formula, symmetry, system, functional, remark, result
AlB6N7, C2, "Ga_B center (site 3 of 3), site fraction 1/24", MS1, doubtful: it includes the strain energy of another functional's geometry, substitution energy 3.38 eV
4H-SnS2, -, "erbium-on-tin substitution, 1 in 8", rVV10, doubtful, net μ_spin per cell 3.208 μ_B; maximum local spin moment 2.821 μ_B
aluminum bismuth oxide AlBiO4, Cmmm, "(100) surface plane, film thickness 6.5 Å", DFT (PBEsol), -, ionization potential (IP) 7.25 eV
Sc4Sb2PS, P2/m, "neutral Sb_S center, relative to the pure elements, supercell of 32 atoms", DFT (PBEsol), -, formation enthalpy 2.41 eV
GeS2 (germanium(IV) sulfide), Fdd2, "(100) surface plane, film thickness 6.4 Å", N12-SX, -, EA 3.83 eV
intermetallic Zr2RuGa8, P4/mmm, -, HSEsol, -, "near-Fermi-level density of states (DOS, window half-width ≈ 0.4 eV) 0.322 states/eV per atom"
hafnium zirconium carbide Hf2ZrC3, I4/mmm, -, DFT-LDA, -, "near-Fermi-level density of states (DOS, window half-width ≈ 0.2 eV) 0.143 states/eV per atom"
YIrSi3, I4mm, "(100) surface, 4.2 Å film", DFT (PBEsol), -, "near-Fermi-level density of states (DOS, window half-width ≈ 0.2 eV) 0.608 states/eV per atom"
Se2Cl, C2/m, "Te substituting for Se (3-fold site), 1 in 24", rVV10, -, substitution energy -0.23 eV
intermetallic LaNi3Zn2(110), Cmcm, film thickness 12.2 Å, r2SCAN meta-GGA, -, "near-Fermi-level density of states (DOS, window half-width ≈ 0.2 eV) 0.642 states/eV per atom"
thallium hafnium selenide Tl2HfSe3, P2_1/m, "(010) surface plane, film thickness 7.9 Å", r2SCAN meta-GGA, -, calculated VBM–CBM gap 2.24 eV
iron tungsten boride Fe3WB4, Pc, -, DFT (PBEsol), -, V/N 8.6 Å^3/atom
Cd3SSe2, Cc, "(010) surface, 19.1 Å film", WC, -, calculated VBM–CBM gap 0.93 eV
vanadium manganese silicide V5MnSi2, P-4m2, "Ni_Si center, site fraction 1/8", BEEF-vdW, -, "near-Fermi-level density of states (DOS, window half-width ≈ 0.4 eV) 0.972 states/eV per atom"
GeO, -, "Al substituting for Ge in a sheet, 6.25% Al", r2SCAN meta-GGA, doubtful, EA 3.07 eV
intermetallic Ti4CoAl3(010), Cm, film thickness 7.5 Å, HSE06 hybrid DFT, doubtful: it includes the strain energy of another functional's geometry, surface energy 1.96 J m⁻²